Simulation summary

With r2SCAN ΔSCF on r2SCAN+rVV10 geometries, we obtain for an N atom (in C11H24N3Zr; bonded to H, 2 C and Zr; donating an H bond to O) of reacted ZrCp(NMe2)3 (turned into C11H24N3Zr (with H from the slab, on Ga and O)) on amorphous InGaZnO₄ surface with OH at an areal density of 6.9 nm⁻² (adsorbate coverage of 0.86 per nm²) (remark: its lab check passed, but had no case like this; one small patch, and a learned potential made the glass; the surface is metastable, as it has a lower form; other products may be lower) a N 1s core-level binding energy (CLBE, from the surface's pre-adsorption vacuum level, aligned to one measured peak) of 404.60 eV. With RPBE on r2SCAN geometries, we obtain for Ru substituted at the Ti position in non-crystalline TiN (site average) (remark: not checked against measurements; a learned potential made the glass) an E_sub with μ_Ru and μ_Ti set to the bulk elements of 2.66 eV. Calculations on a Zn atom (bonded to 4 O; 2.31 Å from the defect) at interstitial H (charge -1; as a hydroxyl; nearest metals Zn at 2.3 Å, Zn at 2.4 Å, In at 2.7 Å, Zn at 2.7 Å and Zn at 2.8 Å) in non-crystalline In-Zn oxide of metal composition In:Zn = 1:3 with LAK on r2SCAN geometries (remark: such values missed their lab check; a learned potential made the glass; it may ionize in a larger cell; metals trap two of the electrons, and in HSE06 such forms are almost never as stable as charge +1) yield a ⁶⁷Zn quadrupole coupling constant (C_Q) of -14.9 MHz. With HSE06, we obtain for a hydrogen-for-nitrogen substitution in aluminium nitride (AlN) (-1 charge state, spin 1/2, H relaxed to an interstitial-like position next to its vacated site) (remark: from a small supercell, whose images affect the defect strongly) a shortest H–Al distance among the neighbors of H and of its initial site of 1.70 Å, a H–Al distance for the 2nd nearest Al atom among the neighbors of H and of its initial site of 1.95 Å, a H–Al distance for the 3rd nearest Al atom among the neighbors of H and of its initial site of 1.97 Å, a hydrogen–nitrogen separation (2 closest N atoms neighbouring H or its initial position) of 2.33 Å, a distance r(H–Al) to the 4th–5th closest Al (counting the neighbours of H and those of its starting position) of 2.40 Å and an interatomic distance between H and the 3rd through 4th nearest of the nitrogen atoms neighboring it or its unrelaxed position of 2.45 Å. With HSE06 on r2SCAN geometries, we obtain for an O atom (bonded to 1 Ga and 2 Zn at 1.83 to 1.93 Å) in a-InGaZnO (In:Ga:Zn = 2:2:1) (pristine, quenched model 7) (remark: such values missed their lab check; a learned potential made the glass) an electric quadrupole coupling constant C_Q of the O-17 nucleus of 4.84 MHz. Calculations on the aqueous equilibrium [In(H2O)6]³⁺ + C5H5N ⇌ [In(C5H5N)(H2O)5]³⁺ + H2O (ligand, in any protonation state: pyridine) with DLPNO-CCSD(T)/CBS//B3LYP-D4 plus ωB97M-V/SMD solvation with no outer waters (remark: the same calculation in ωB97M-V/SMD missed its lab check; the method's mean absolute error on like measurements is 9.5 log units) yield a log10 of the stability constant at 25 °C of 4.4. With HSE06 ΔSCF on r2SCAN+rVV10 geometries, we obtain for an O atom (in C2H4O; bonded to C, and to Si of the surface; accepting an H bond from O) of reacted MeCHO (turned into C3H7O (with CH3 from the slab, on Si)) on α-cristobalite SiO2(101) with 2.4 OSiMe3 and 2.4 OH per nm² (coverage 0.61 per nm²) (remark: not checked against measurements; one of several forms of this termination; other products may be lower) a core-level O 1s binding-energy shift (relative to O bonded to C in gaseous MeCHO) of -1.55 eV. With transition-state theory on r2SCAN+rVV10, we obtain for dichlorobis(cyclopentadienyl)hafnium adsorbed on clean Cu(111) surface (A = 0.88 nm², P = 10 Pa) a lg θeq for molecular adsorption at 250 °C, with no reactions considered of -4.4.